Simulation summary

HSE06 predicts that Na2Hg2CaBi2 [R-3m, #166] has a DOS within ~0.2 eV of E_F of 0.298 states/eV per atom. Experimentally, SrF2 (Fm-3m) has a refractive index of 1.44. r2SCAN gives Ni2In-type SrF2 a strong optical absorption onset E_onset at 10 μm⁻¹ of 8.348 eV, a power reflection coefficient at 589 nm of 4.743 %, a refractive index at 589 nm of 1.557, a k at 589 nm of 0.000, a refractive index at 193 nm of 1.690 and a k at 193 nm of 0.000. r2SCAN gives Pt6PbAl [P4/mmm] a second-order elastic constant C33 of 283.0 GPa, a second-order elastic constant C44 of 68.40 GPa, a Voigt-Reuss-Hill Poisson ratio ν_VRH of 0.361, a v_L (polycrystal) of 4.034 km/s, a polycrystalline transverse sound velocity of 1.879 km/s and an elastic Debye temperature θ_D of 249.9 K. r²SCAN+rVV10 gives ZrVW [Imma, #74] (ε_[001] = +2.4%, uniaxial) a DOS within ~0.2 eV of E_F of 1.198 states/eV per atom.